* bare m-WO<sub>3</sub>(001) surface, ordered monolayer of the thiol C11H24S (R-SH → RS* + H*, R = undecyl, H* on a surface anion), 1.84 molecules per square nanometre, with 1 in the computational cell: optB88-vdW on rev-vdW-DF2 geometries (remark: not checked against measurements; protons moved, so the layer isn't quite the equation's product) average reaction energy per adsorbate (uncoated surface and gas as reference, negative = favourable) -2.09 eV
* reaction Ru(CH2CHCHCH)(PhEt)* → Ru(PhEt)* + CH2CHCHCH* on Ru(0001), PhEt: ethylbenzene: optB88-vdW//rev-vdW-DF2 (remark: the same calculation in rev-vdW-DF2 missed its lab check) activation energy from the adsorbed reactant 0.16 eV
* MoSi<sub>2</sub> [I4/mmm, No. 139], vacancy-mediated migration of Na, Si-site species + V_Si pair, chemical-potential range cut off by elemental precipitation or spontaneous vacancies, stability against other compounds not imposed: RPBE on r²SCAN geometries (remark: the same calculation in r2SCAN missed its lab check; may not be converged with the cell's size; diffusion in real samples may be far faster) Q with thermal equilibrium vacancies (Mo-rich limit) 2.43 eV, Q with thermal equilibrium vacancies (Si-rich limit) 3.12 eV
* trigonal YOF, Si substitutional on F: DD-RSH-CAM (remark: this charge state isn't settled) nearest-neighbour distance d<sub>NN</sub> of Si (neighbour: Y), charge -4 2.53 Å, Δr(Si) from the lattice site, q = -4 0.85 Å, nearest-neighbour distance d<sub>NN</sub> of Si (neighbour: Y), charge -5 2.60 Å, Δr(Si) from the lattice site, q = -5 1.55 Å
* 4H-SiC, C antisite on the Si site, 4H polytype, charge 0, C3v symmetry, local vibrational mode: the 3rd highest of 3, mainly a stretch of C-C, in a phonon gap: HSE06 at r²SCAN's lattice (remark: its lab check passed, but had no case like this) vibrational frequency in the harmonic approximation 713 cm^-1
* Si, migration of the As interstitial, path: the lowest for long-range travel, charge -1: DD-r²SCAN (remark: the same calculation in r2SCAN missed its lab check) lowest principal value of the migration dipole tensor, P<sub>saddle</sub> − ⟨P<sub>ground</sub>⟩ with the ground state averaged over its orientations (positive when it dilates the lattice) -7.0 eV, middle eigenvalue of ΔP = P<sub>saddle</sub> − ⟨P<sub>ground</sub> state⟩, with ⟨ ⟩ the average over orientations (positive for lattice expansion) -3.6 eV, max. principal value of the migration dipole tensor, transition state minus orientational average of the ground state (> 0 for expansion) 13.0 eV
* SiCl(a) → Cl(a) + Si(a) dissociation step on the Ni(111) facet: harmonic transition-state theory on r²SCAN+rVV10//rev-vdW-DF2 (remark: the same calculation in rev-vdW-DF2 missed its lab check on barriers) log10(k<sub>f</sub>/s⁻¹) at 200 °C 6.5, log10(k<sub>f</sub>/s⁻¹) at 300 °C 7.6, log10(k<sub>f</sub>/s⁻¹) at 400 °C 8.3, log10(k<sub>rev</sub>/s⁻¹) at 300 °C, per site at unit coverages 6.8
* near-interface V_O, monoclinic HfO<sub>2</sub>(001) on amorphous SiO<sub>2</sub>, a-SiO<sub>2</sub> side, 0.6 Å from interface 2, local coordination 1 Hf + 1 Si: DFT-r2SCAN (remark: one site in one model; one charge is only metastable; the same calculation in HSE06 missed its lab check) thermodynamic transition level ε(-1/-2) referenced to the valence band maximum of monoclinic HfO<sub>2</sub> 5.01 eV